First-principles data

Compound & Space group & Method & Result & lab value \\
\hline
BaSn₂P₂ & R3̄m & DFT (PBE) & net spin moment 0.00 μB/atom & - \\
Eu₃O₂(OH)₂ & R3̄m & DFT (PBE) & largest local moment 6.65 Bohr magnetons; μ_0M_s 1.91 T; Fermi-level spin polarization magnitude 100 %; FM stabilisation energy against the most favourable competing order 1 meV per magnetic atom & - \\
CeAl & Pm3̄m & r2SCAN meta-GGA & density ρ 5.42 g/cm3; E_hull (compound itself excluded from the hull) 63 meV atom⁻¹; cohesion energy 4.13 eV/atom; density of states at the Fermi level 0.23 per eV per atom & CeAl (rhombic, Cmcm): density 5.411 g/cm³ (X-ray density) \\
RbCoF₄ & P2₁/c & r2SCAN+U fit to orders, Monte Carlo & Néel temperature TN from a fit to the energies of magnetic orderings 176 K & - \\